Simulation summary

Calculations on a surface Cu atom (bonded to 9 Cu, and to N of the adsorbate; 0.1 Å above the adsorbate-free surface's top heavy atom) beside intact adsorbed SiH3(NEt2) on Cu(111) (clean surface) (adsorbed at a surface density of 1.14 × 10¹⁴ per cm²) with r2SCAN on r2SCAN+rVV10 geometries yield a Bader charge of Cu (ground state) of 0.13 e and a Bader charge of Cu (with the core hole, counting its charge) of 0.63 e.